{"formula": "Y3InO6", "sg": "R-3", "case": "Gd on Y's site, in the growth that favours it most", "xc": "r2SCAN with HSE06 band edges", "remark": "further charges may be stable", "formation energy with Fermi level in mid gap [eV]": 0.07}
{"formula": "PdNi2Co", "sg": "P4/mmm", "xc": "r2SCAN with spin–orbit coupling", "orbital moments (spins along c, Pd) [μB]": 0.023, "orbital moments (spins along a, Pd) [μB]": 0.019}
{"formula": "monoclinic strontium zinc tungstate", "case": "Al substitutional on Zn (AlZn), growth conditions most conducive to defect formation", "xc": "r2SCAN with HSE06 band edges", "remark": "further charges may be stable; The perfect crystal gains by a distortion that a defect or a carrier set off in another calculation, so it is probably unstable at 0 K, and these numbers are for the undistorted form", "formation energy with Fermi level at valence band top (charge 0) [eV]": 0.63}
{"formula": "Au2MgF12", "sg": "P-4m2", "xc": "r2SCAN+rVV10", "quadrupole coupling size (Au) [MHz]": 242, "highest NQR line (Au) [MHz]": 121}
{"formula": "Pmc21 AlInN2(100) [wurtzite (11-20)] on Fm-3m PbS(110)", "xc": "r2SCAN+rVV10 with HSE06 band edges", "remark": "this method missed its lab check", "conduction offset (film less substrate) [eV]": 0.74}
{"formula": "PdOsZr2Sb2", "sg": "I-42d", "case": "osmium-189 Mössbauer spectra", "xc": "r2SCAN", "isomer shift against a source of ¹⁸⁹Ir (Os) [mm/s]": 0.06, "quadrupole coupling (Os) [mm/s]": 0.88, "field gradient Vzz (Os) [×10²¹ V/m²]": 1.24, "field gradient's asymmetry (Os)": 0.00}
{"formula": "V2Ca4O9", "sg": "P-3c1", "xc": "GW (G0W0@r2SCAN)", "calculated band gap [eV]": 3.72}
{"formula": "Al6AuLa2Si4", "sg": "R-3m", "case": "gold-197 Mössbauer spectra", "xc": "r2SCAN", "quadrupole splitting (Au) [mm/s]": 0.70, "field gradient Vzz (Au) [×10²¹ V/m²]": 6.62, "field gradient's asymmetry (Au)": 0.00}